Calculations on Ru on Mo's site in 3R-MoS2 in R3m (in the growth that favours it most, with chemical potentials relative to the elements of -2.21 eV for Ru and -2.97 eV for Mo) with r2SCAN+rVV10 with HSE06 band edges (remark: a lower state may be missing; not checked against measurements) yield a defect formation energy at the valence band maximum (q = -1) of 3.48 eV and a defect formation energy at the valence band maximum (q = -2) of 5.17 eV.
With HSE06 on r2SCAN geometries, we obtain for an H atom (neighbours In at 1.85 Å (which has 4 O), Zn at 1.95 Å (4 O); nearest O at 2.60 and 2.79 Å) at an O vacancy holding one H (charge +1; as H on metal; the missing O was bonded to 1 In and 3 Zn; nearest metals Zn at 2.0 Å, In at 2.1 Å, Zn at 2.4 Å, Zn at 2.5 Å and Zn at 3.4 Å) in amorphous indium gallium zinc oxide with an atomic ratio of In:Ga:Zn = 3:1:2 (remark: such values missed their lab check, which had only other elements; a learned potential made the glass) a quadrupolar coupling C_Q(²H) of 0.037 MHz and an electric-field-gradient (EFG) asymmetry η of 0.45.
Calculations on the reaction Si-OH + H2O → Si-OH + H2O of one molecule with one Si-OH bond in amorphous SiO2 with one OH group to six Si (modelled as Si36O75H6) (at one 1.62 Å bond picked for a low product, with the attacked Si bonded to 4 O, and the leaving O to 1 H and 1 Si at an angle of 116° to the bond) with transition-state theory on r2SCAN+rVV10 (remark: not checked against measurements; the glass is a bond-switching model; may be several orders of magnitude too high; leaves out any barrier to the bond's final parting; no tunnelling or back reaction) yield an intrinsic rate constant at 25 °C with the molecule in place at the bond (log10 of the value in s⁻¹) of -0.7 and a log10(r/s⁻¹) for the per-bond rate r at 25 °C and an equilibrium gas pressure of 1 bar of -9.6.
With r2SCAN with semicore states, we obtain for an O atom (bonded to 2 In and 1 Zn at 1.93 to 2.14 Å) in InGaZnO4 (amorphous, quench rate = 3 K/ps) (non-defective cell, melt-quench realization 5) (remark: such values missed their lab check; a learned potential made the glass) a C_Q(¹⁷O) of 4.24 MHz.
Calculations on Pt2Mo in Immm with r2SCAN + spin-orbit coupling (remark: not checked against measurements; the lattice has imaginary phonons at 295 K in one or more functionals) yield a ballistic conductance per unit area across the (111) plane of 1.01 ×10¹⁵ S/m² and a direction-averaged specific Sharvin conductance of 0.838 ×10¹⁵ S/m².
Calculations on a Cl atom (in Cl4Mo; bonded to Mo, and to Mo of the surface) of reacted MoCl5 (split into Cl4Mo (on Mo and O) and Cl (on Mo)) on (110) surface of molybdenum with a 2×1 superstructure of oxygen in threefold hollows at half-monolayer coverage (adsorbate coverage of 0.89 per nm²) with PBEsol ΔSCF on r2SCAN+rVV10 geometries (remark: not checked against measurements; other products may be lower) yield a Cl 2p3/2 binding energy shift relative to Cl bonded to H in gas-phase HCl (work function of the adsorbate-free surface added) of -3.47 eV.
With transition-state theory with Eckart tunneling on PW6B95-D3(BJ)//ωB97X-D3(BJ), we obtain for the gas-phase ligand exchange Rh(acac)(cod) + BH3 → RhH(cod) + BH2OC(CH3)(CHC(CH3)(O)) (acac: acetylacetonate, cod: 1,5-cyclooctadiene) (remark: not checked against measurements; a lower saddle may exist; overstated, as the saddle lies below the reactants) a log10 of the high-pressure-limit rate constant (cm³ molecule⁻¹ s⁻¹) at 100 °C of -12.4, a log10 of the high-pressure-limit rate constant (cm³ molecule⁻¹ s⁻¹) at 200 °C of -12.7, a log10 of the high-pressure-limit rate constant (cm³ molecule⁻¹ s⁻¹) at 300 °C of -12.8 and a log10 of the high-pressure-limit rate constant (cm³ molecule⁻¹ s⁻¹) at 400 °C of -12.9.
With r2SCAN+rVV10, we obtain for a surface N atom (bonded to 2 H and Si, and to Hf of the adsorbate; donating an H bond to N; 0.4 Å below the adsorbate-free surface's top heavy atom) beside the adsorbed product of the step N-H* + Hf(NEtMe)4 → N-Hf(NEtMe)3* + HNEtMe on NH2-functionalized α-cristobalite SiO2(101) (4.9 groups/nm²) (adsorbate coverage of 0.61 per nm²) (remark: one of several forms of this termination; the surface is metastable, as it has a lower form; the product may have lower forms) a length of the shortest nitrogen–hydrogen bond of 1.02 Å, a longest N–H bond of 1.03 Å, a d(N–Si) of 1.76 Å, a bond length between surface N and adsorbate Hf of 2.62 Å and a donated H-bond length (H···N) of 2.37 Å.